Simulation summary

adsorbed Al(CH$_{3}$)$_{2}$F on Mo(111); detailed balance with unit sticking on optB88-vdW//rev-vdW-DF2 (remark: the same calculation in rev-vdW-DF2 missed its lab check on binding energies); base-10 logarithm of the desorption rate constant in s⁻¹ at 200 °C: -11.8; base-10 logarithm of the desorption rate constant in s⁻¹ at 300 °C: -6.5; base-10 logarithm of the desorption rate constant in s⁻¹ at 400 °C: -2.8
CH3CH2NHCH3 adsorbed on Ni(111); detailed balance with unit sticking on r2SCAN+rVV10//rev-vdW-DF2 (remark: the same calculation in rev-vdW-DF2 missed its lab check on binding energies); base-10 logarithm of the desorption rate constant in s⁻¹ at 200 °C: 3.9; base-10 logarithm of the desorption rate constant in s⁻¹ at 300 °C: 6.2; base-10 logarithm of the desorption rate constant in s⁻¹ at 400 °C: 7.8
Hdmap adsorbed on Si-terminated NiSi2(111), Hdmap: 1-dimethylamino-2-propanol; detailed balance with unit sticking on rev-vdW-DF2 (remark: this method missed its lab check on binding energies); base-10 logarithm of the desorption rate constant in s⁻¹ at 200 °C: 7.6; base-10 logarithm of the desorption rate constant in s⁻¹ at 300 °C: 9.3; base-10 logarithm of the desorption rate constant in s⁻¹ at 400 °C: 10.4
SiF2 adsorbed on Ni/Si-terminated NiSi(010) (axes b < a < c); detailed balance with unit sticking on r2SCAN+rVV10//rev-vdW-DF2 (remark: the same calculation in rev-vdW-DF2 missed its lab check on binding energies; some starts fell apart, so it may be short-lived); base-10 logarithm of the desorption rate constant in s⁻¹ at 200 °C: -11.0; base-10 logarithm of the desorption rate constant in s⁻¹ at 300 °C: -6.2; base-10 logarithm of the desorption rate constant in s⁻¹ at 400 °C: -2.8
CH3CCH adsorbed on Al-terminated Al3Ti(110); detailed balance with unit sticking on RPBE//rev-vdW-DF2 (remark: the same calculation in rev-vdW-DF2 missed its lab check on binding energies); base-10 logarithm of the desorption rate constant in s⁻¹ at 200 °C: 6.5; base-10 logarithm of the desorption rate constant in s⁻¹ at 300 °C: 8.4; base-10 logarithm of the desorption rate constant in s⁻¹ at 400 °C: 9.7
Ir(MeCp)(cod) adsorbed on Ir(111), cod: 1,5-cyclooctadiene; detailed balance with unit sticking on r2SCAN+rVV10//rev-vdW-DF2 (remark: the same calculation in rev-vdW-DF2 missed its lab check on binding energies); base-10 logarithm of the desorption rate constant in s⁻¹ at 200 °C: 0.3; base-10 logarithm of the desorption rate constant in s⁻¹ at 300 °C: 3.4; base-10 logarithm of the desorption rate constant in s⁻¹ at 400 °C: 5.6
adsorbed CH$_{3}$Cl on W(110); detailed balance with unit sticking on rev-vdW-DF2 (remark: this method missed its lab check on binding energies); base-10 logarithm of the desorption rate constant in s⁻¹ at 200 °C: 8.7; base-10 logarithm of the desorption rate constant in s⁻¹ at 300 °C: 9.7; base-10 logarithm of the desorption rate constant in s⁻¹ at 400 °C: 10.4
MoI$_{4}$/Mo$_{5}$Si$_{3}$(110) (Si-terminated); detailed balance with unit sticking on optB88-vdW//rev-vdW-DF2 (remark: the same calculation in rev-vdW-DF2 missed its lab check on binding energies; some starts fell apart, so it may be short-lived); base-10 logarithm of the desorption rate constant in s⁻¹ at 200 °C: -18.7; base-10 logarithm of the desorption rate constant in s⁻¹ at 300 °C: -12.3; base-10 logarithm of the desorption rate constant in s⁻¹ at 400 °C: -7.7
CH$_{3}$NCH$_{2}$/CoSi(100) with mixed Co/Si termination; detailed balance with unit sticking on optB88-vdW//rev-vdW-DF2 (remark: the same calculation in rev-vdW-DF2 missed its lab check on binding energies); base-10 logarithm of the desorption rate constant in s⁻¹ at 200 °C: -0.6; base-10 logarithm of the desorption rate constant in s⁻¹ at 300 °C: 2.7; base-10 logarithm of the desorption rate constant in s⁻¹ at 400 °C: 4.9
CO2 adsorbed on Ru/Si-terminated CsCl-type RuSi(110); detailed balance with unit sticking on r2SCAN+rVV10//rev-vdW-DF2 (remark: the same calculation in rev-vdW-DF2 missed its lab check on binding energies); base-10 logarithm of the desorption rate constant in s⁻¹ at 200 °C: 11.7; base-10 logarithm of the desorption rate constant in s⁻¹ at 300 °C: 12.0; base-10 logarithm of the desorption rate constant in s⁻¹ at 400 °C: 12.2
C(CH$_{2}$CH$_{3}$)CH$_{2}$CH$_{2}$CHCHCH ring adsorbed on Ru(10$\bar{1}$5); detailed balance with unit sticking on rev-vdW-DF2 (remark: this method missed its lab check on binding energies); base-10 logarithm of the desorption rate constant in s⁻¹ at 200 °C: -15.2; base-10 logarithm of the desorption rate constant in s⁻¹ at 300 °C: -9.3; base-10 logarithm of the desorption rate constant in s⁻¹ at 400 °C: -5.2
H$_{2}$O/RuAl(100) (Al-terminated); detailed balance with unit sticking on r2SCAN+rVV10//rev-vdW-DF2 (remark: the same calculation in rev-vdW-DF2 missed its lab check on binding energies); base-10 logarithm of the desorption rate constant in s⁻¹ at 200 °C: 8.6; base-10 logarithm of the desorption rate constant in s⁻¹ at 300 °C: 9.7; base-10 logarithm of the desorption rate constant in s⁻¹ at 400 °C: 10.4